Simulation summary

formula & system & method & remark & ¹³⁹La isotropic hyperfine coupling constant [MHz] & b(¹³⁹La) (A∥ = a$_{iso}$ + 2b) [MHz] \\
\hline
hexagonal La$_{2}$O$_{3}$ & substitutional Al impurity at the La site neighboring a substitutional Y impurity at the La site (AlLa–YLa), charge +1, spin 1/2, about C1 symmetry, nucleus: La with 7 O at 2.33 to 3.17 Å, 3.17 Å from the atom with the most spin & HSE06 & a lower, rearranged state exists; the isotropic part lacks core polarization & -8.43 & 2.02 \\